Calculations on Co3Ru3Ni2Cu6 (Amm2) with r2SCAN (remark: doubtful: it relaxed to a cell whose proportions differ from the given one's by over 8%) yield a mean atomic volume of 12.0 Å3/atom.
With HSE06, we obtain for AgHg₂AlS₄ (I4̄2m) a mean atomic volume of 23.6 Å3/atom.
With SevenNet-l3i5 (machine-learned potential), we obtain for Ti₄CrN₄ (I4/m) a mean atomic volume of 10.2 Å3/atom.
With GAM, we obtain for Ba₂SnBi₂ (C2/m) a mean atomic volume of 43.7 Å3/atom.